orthorhombic RbVO3(010) (Pbcm) (11.3-Å-thick slab) was studied in r2SCAN meta-GGA, where its EA equals 3.21 eV.